Computed values

La6Ru3Te (space group P21/m), 99Ru Mössbauer spectrum by r2SCAN -> mean IS (vs. metallic Ru) 0.38 mm/s
HgPb₄Br₈ (space group C2/m, no. 12) by r²SCAN+rVV10 -> mean Pb Bader volume 25.7 Å3, mean Hg Bader volume 44.6 Å3, mean Br Bader volume 37.7 Å3